Calculated properties

Calculations on a Zn atom occupying a Bi lattice site (site 2 of 2) in Ge2Bi2Te5 (R3m, rhombohedral) (1 in 8) with r2SCAN+rVV10 yield a lattice constant a of 4.234 Å, a cell parameter along the c axis of 54.29 Å, an avg. dopant–NN distance (6 neighbors) of 3.279 Å and a change in cell volume per atom of -1.352 %.

With r2SCAN meta-GGA, we obtain for a Te atom occupying a Cl lattice site (site 1 of 3) in Cs2Sn2Cl5I (Amm2, orthorhombic) (1 in 20) a lattice constant a of 5.575 Å, a lattice parameter b of 11.81 Å, a cell parameter along the c axis of 11.40 Å, an avg. dopant–NN distance (2 neighbors) of 2.871 Å and a change in cell volume per atom of -0.884 %.

With r2SCAN meta-GGA, we obtain for a Te atom occupying a S lattice site (site 1 of 3) in Cd2Zn4S3Se3 (P3m1, trigonal) (1 in 12) a lattice constant a of 4.017 Å, a cell parameter along the c axis of 20.05 Å, an avg. dopant–NN distance (4 neighbors) of 2.648 Å and a change in cell volume per atom of 1.591 %.

Calculations on Te substituting for S (site 7 of 12) in GeS2 (Pc) (1 in 24) with DFT (PBEsol) yield a lattice constant a of 6.780 Å, a lattice parameter b of 22.73 Å, a cell parameter along the c axis of 6.797 Å, an avg. dopant–NN distance (2 neighbors) of 2.582 Å and a change in cell volume per atom of 0.665 %.

Calculations on SrMoF6 (Fm-3m, cubic) with r2SCAN meta-GGA yield a lattice constant a of 8.735 Å, a mass per unit volume of 2.966 g/cm^3, an average nearest-neighbour interatomic distance of 2.014 Å and a minimum nearest-neighbour distance of 1.958 Å.

With r2SCAN meta-GGA, we obtain for a Zn atom occupying an In lattice site (site 1 of 2) in Pd12In3Sn (P4/mmm, tetragonal) (1 in 6) a lattice constant a of 3.998 Å, a cell parameter along the c axis of 15.83 Å, an avg. dopant–NN distance (12 neighbors) of 2.780 Å and a change in cell volume per atom of -1.082 %.

Calculations on TiMnRh2 (P4/mmm, tetragonal) with r2SCAN meta-GGA yield a lattice constant a of 3.094 Å and a cell parameter along the c axis of 6.044 Å.

With r2SCAN meta-GGA, we obtain for a Hg atom occupying an Al lattice site (3-fold site) in D011 nickel trialuminide (1 in 24) a lattice constant a of 6.640 Å, a lattice parameter b of 7.335 Å, a cell parameter along the c axis of 4.769 Å, an avg. dopant–NN distance (3 neighbors) of 2.585 Å and a change in cell volume per atom of 1.389 %.

Calculations on a Cd atom occupying a Hg lattice site in HgZn3S3Te (Cm, monoclinic) (1 in 4) with r2SCAN meta-GGA yield a lattice constant a of 15.04 Å, a lattice parameter b of 3.990 Å, a cell parameter along the c axis of 6.937 Å, an avg. dopant–NN distance (4 neighbors) of 2.608 Å and a change in cell volume per atom of -0.079 %.

Calculations on a P atom occupying a Se lattice site in MgAl2Se4 (I-42m, tetragonal) (1 in 20) with r2SCAN meta-GGA yield a lattice constant a of 5.448 Å, a cell parameter along the c axis of 11.92 Å, an avg. dopant–NN distance (3 neighbors) of 2.409 Å and a change in cell volume per atom of -0.049 %.

Calculations on a Sb atom occupying a Te lattice site (site 3 of 4) in MgCd5Se2Te4 (P3m1, trigonal) (1 in 12) with r2SCAN meta-GGA yield a lattice constant a of 4.513 Å, a cell parameter along the c axis of 22.32 Å, an avg. dopant–NN distance (4 neighbors) of 2.765 Å and a change in cell volume per atom of -0.012 %.

With DFT (PBEsol), we obtain for a Si atom occupying an O lattice site in zircon gadolinium vanadate (1 in 24) a lattice constant a of 7.184 Å, a cell parameter along the c axis of 6.484 Å, an average nearest-neighbor distance at the doped site of 1.762 Å and a change in cell volume per atom of 2.873 %.

Calculations on As substituting for Te (site 2 of 3) in MoTe2 (P-6m2) (2.38% As) with r2SCAN+rVV10 yield a lattice constant a of 3.539 Å, a cell parameter along the c axis of 21.89 Å, an avg. dopant–NN distance (3 neighbors) of 2.503 Å and a change in cell volume per atom of -0.655 %.

Calculations on a Cd atom occupying a Co lattice site (site 1 of 2) in FeCo2NiSe6 (R3, rhombohedral) (1 in 6) with DFT (PBEsol) yield a lattice constant a of 6.143 Å, a cell parameter along the c axis of 15.40 Å, an avg. dopant–NN distance (6 neighbors) of 2.722 Å and a change in cell volume per atom of 4.375 %.

With r2SCAN meta-GGA, we obtain for Ca2Pd4SnSi3 (P-4m2) a lattice constant a of 4.229 Å and a cell parameter along the c axis of 10.38 Å.

With r2SCAN meta-GGA, we obtain for SrAg2SbAs (P4/nmm, tetragonal) a lattice constant a of 4.644 Å, a cell parameter along the c axis of 11.28 Å, a mass per unit volume of 6.830 g/cm^3, an average nearest-neighbour interatomic distance of 2.875 Å and a minimum nearest-neighbour distance of 2.667 Å.